Calculations on Zn/Zr co-substituted wurtzite AlN with cation-site fractions of 4.17% Zn and 4.17% Zr (zero stress, single Al$_{44}$Zn$_2$Zr$_2$N$_{48}$ SQS, homogeneous polarization switching via the nonpolar h-BN-like phase) with r2SCAN+rVV10 (remark: this method missed its lab check; real films switch at far lower fields) yield an ideal coercive field from the steepest point of the switching energy profile, forward of 28.0 MV/cm and an E$_c$ (intrinsic, max. path slope, backward) of 28.0 MV/cm.

With rev-vdW-DF2, we obtain for SiH3SiH adsorbed on Mo/Si-terminated tetragonal MoSi2(110) (remark: this method missed its lab check) an E$_f$ (vs. SiH$_4$(g), H$_2$(g)) of -1.89 eV.

With r²SCAN, we obtain for Gd-doped polar orthorhombic ZrO$_2$ (Pca2₁) with Gd on 6.25% of cation sites and charge-compensating vacancies on 1.56% of O sites (uniform cation-plane-crossing switching path through Pbcm (oxygen crosses), (001) film, ε$_{biax}$ = 0%, one quasirandom Zr$_{30}$Gd$_2$O$_{63}$ cell) (remark: not checked against measurements) an energy barrier for polarization reversal of 160.6 meV per formula unit, an end-point energy difference of the switching path (final minus initial) at fixed dopant arrangement of 15.6 meV per formula unit and a P$_s$ along c (ΔP/2) of 68.8 μC/cm2.

With r2SCAN+rVV10, we obtain for the (10-10)-oriented 180° domain wall in Al$_{0.417}$Ga$_{0.583}$N with the wurtzite structure (zigzag inversion domain wall IDB*, one random distribution of the alloying elements, 216 sites in the model) an average bond length of Al in the domain interior of 1.892 angstrom, an average bond length of Ga in the domain interior of 1.943 angstrom, a d$_{mean}$(Al) at the domain wall of 1.887 angstrom and a d$_{mean}$(Ga) at the domain wall of 1.937 angstrom.

With r2SCAN+rVV10, we obtain for a C atom (in C10H26HfN3; bonded to 3 H and C; one of 5 alike) of the adsorbed product of the step O-Hf(NEt2)3* → O-Hf(NHEt)(NEt2)2* + CH2=CH2 (earlier: Hf(NEt2)4 binds at O-H and loses NEt2 as HNEt2) on low-cristobalite SiO$_2$ (101) facet terminated by single silanols at 4.9/nm² (adsorption density 0.61 nm⁻²) (remark: the product may have lower forms) a bond distance R(C–H) of 1.09 angstrom, a d_C-C of 1.52 angstrom and a Δz above the uppermost heavy atom of the adsorbate-free surface of 1.6 angstrom.

With GGA-PBEsol, we obtain for hexagonal cobalt (space group P6$_3$/mmc) ([10-10] compression with full transverse and shear relaxation) a true compressive stress at 9% compression of 23.3 GPa, a true compressive stress at 9.2% compression of 22.9 GPa, a true compressive stress at 9.5% compression of 22.2 GPa and a true compressive stress at 10% compression of 14.5 GPa.

With r2SCAN+rVV10//rev-vdW-DF2, we obtain for the reaction AlCpCl* → AlCl* + (Cp)* on Al-terminated Al3Ti(110) (remark: the same calculation in rev-vdW-DF2 missed its lab check) an E$_a$ from the adsorbed reactant of 0.62 eV.

Calculations on an O atom (bonded to 1 In, 1 Ga and 1 Zn; to 1 In, 2 Ga and 1 Zn without the defect; 3.60 Å from the defect) at interstitial H (charge -1; as a hydroxyl; nearest metals Ga at 2.5 Å, In at 2.7 Å, In at 2.9 Å, In at 2.9 Å and Zn at 3.0 Å) in am-InGaZnO$_4$ with HSE06 on r2SCAN geometries (remark: such values missed their lab check; a learned potential made the glass; it may ionize in a larger cell; metals trap two of the electrons, and in HSE06 such forms are almost never as stable as charge +1; includes a lasting rearrangement of the glass) yield a ¹⁷O quadrupole coupling C_Q (eQV_zz/h) of 4.37 MHz.

With r2SCAN with HSE06 band edges, we obtain for a Mo interstitial defect (Mo$_{\mathrm{i}}$) in macedonite (lead titanate) (optimal growth conditions for doping, Mo at -1.07 eV on a chemical-potential scale where the pure element is 0) (remark: a lower state may be missing; an unsure finite-size correction; not checked against measurements) a defect formation energy ΔH$_D$,q (q = +6, E$_F$ = E$_V$) of -4.54 eV, a defect formation energy ΔH$_D$,q (q = +5, E$_F$ = E$_V$) of -3.77 eV, a defect formation energy ΔH$_D$,q (q = +4, E$_F$ = E$_V$) of -2.69 eV and a formation energy (E$_F$ = E$_g$/2) of 3.42 eV.

Calculations on a C atom (bonded to H, 2 C and Ru; one of 4 alike) of intact adsorbed tricarbonyl(1,3-cyclohexadiene)ruthenium on clean (110) surface of molybdenum (adsorption density 0.89 nm⁻²) with r2SCAN on r2SCAN+rVV10 geometries yield a ground-state QTAIM charge of C of -0.12 e and a spread of initial-state C 1s binding-energy shifts over like sites (maximum minus minimum) of 0.45 eV.

With scalar-relativistic r2SCAN, we obtain for a single gas-phase pair of neutral Mn and Sr atoms (lowest-energy state found, with respect to the isolated atoms) (remark: not checked against measurements) a potential energy of interaction with the atoms 0.25 Å apart of 9804.5 eV, a potential energy of interaction with the atoms 0.3 Å apart of 6500.9 eV, a potential energy of interaction with the atoms 0.35 Å apart of 4347.9 eV, a potential energy of interaction with the atoms 0.4 Å apart of 2987.7 eV, a potential energy of interaction with the atoms 0.45 Å apart of 2137.1 eV and a potential energy of interaction with the atoms 0.5 Å apart of 1571.6 eV.

With r²SCAN, we obtain for a N interstitial defect (N$_{\mathrm{i}}$) in monoclinic gallium oxide (charge +3, atom: Ga with 5 O at 1.89 to 2.04 Å, 4.1 Å from the defect) (remark: metastable, as the same atoms form a lower defect) a Ga Bader charge q (ground state) of 1.96 e and a change in Ga Bader charge relative to the perfect crystal of -0.04 e.

Calculations on bis(ethylcyclopentadienyl)ruthenium adsorbed on a full inhibitor layer of (dimethylamino)trimethylsilane (bound by SiMe3(NMe2) + H* → SiC3H9* + C2H7N; 3.9 per nm²), less one molecule per cell, on a-Ta$_2$O$_5$ slab with 4.7 surface OH per nm² (1.27 nm² supercell) with transition-state theory on r2SCAN+rVV10 (remark: not checked against measurements; crowded by its periodic images; one patch of a glass that a learned potential made; the slab has a lower form; with estimated vibrations) yield an Arrhenius activation energy of molecular desorption at 250 °C of 0.61 eV, a log10 of the pre-exponential for desorption of the adsorbed molecule without reaction, in s⁻¹, at 250 °C of 18.2, a log10 of the first-order rate constant for molecular desorption in s⁻¹ at 150 °C of 10.9 and a log10 of the first-order rate constant for molecular desorption in s⁻¹ at 250 °C of 12.4.

Calculations on a single W adatom on Cu(100) with In in a quarter of its top layer with RPBE (remark: the same calculation in r2SCAN+rVV10 missed its lab check on metal adatoms; the adatom is metastable, as it's lower once it enters or rearranges the surface; functionals disagree on its spin; the added element's arrangement is assumed) yield an adsorption energy relative to the free atom (negative = bound) of -2.771 eV.

With PBE0-D3(BJ)/SMD//B3LYP-D4, we obtain for the aqueous reaction with reactants Si(OH)$_2$(CH$_3$)$_2$ and HF and products SiF(OH)(CH$_3$)$_2$ and H$_2$O (1 mol dm⁻³ in pure water, undissociated forms, no explicit solvent) (remark: checked against only a few measurements; the continuum hydrates HF too weakly) a ΔG$_{rxn}$ at 25 °C of -41.2 kJ mol⁻¹.

Calculations on polar orthorhombic (Pca21) ZrO$_2$ with Y on 12.5% of the cation sites and compensating vacancies on 3.12% of the O sites, with the dopants filling adjacent cation planes in turn, normal to the polar phase's b axis (Zr$_{28}$Y$_4$O$_{62}$ supercell, cell shape and volume relaxed to zero stress) with r2SCAN+rVV10 (remark: not checked against measurements; the polar phase is strongly distorted) yield an isotropic aggregate bulk modulus, (K$_V$ + K$_R$)/2 of 203 GPa and a G$_{VRH}$ of 88 GPa.